First-principles data

DFT (r2SCAN) run on Mg1 O2 Pt1 [No. 65] finished: atomic volume = 11.2 Å^3/atom
DFT (r2SCAN) run on F8 Mg1 Y2 [No. 12] finished: average Bader charge of Y = 2.42 e, average Bader charge of Mg = 1.80 e, average Bader charge of F = -0.83 e